Q: What does rev-vdW-DF2 give for Si(CH3)3(OC(CH3)(CHC(CH3)(O)))* dissociation to CH3* + Si(CH3)2(OC(CH3)(CHC(CH3)(O)))* on the (0001) facet of ruthenium (remark: not checked against measurements)?
A: The reaction energy (each species adsorbed separately) is -0.72 eV.

Q: What does optB88-vdW//r²SCAN+rVV10 give for the reaction MoCl5 → MoCl4* + Cl* at a full inhibitor layer of tris(dimethylamino)(methyl)silane (bound by SiMe(NMe2)3 → SiC5H15N2* + C2H6N*; 1.3 per nm²) on bare Mo(110) (1.54 nm² cell) (remark: not checked against measurements; the inhibitors move aside, over an unknown barrier)?
A: The reaction energy (from the separated reactants to the adsorbed products) is -2.29 eV.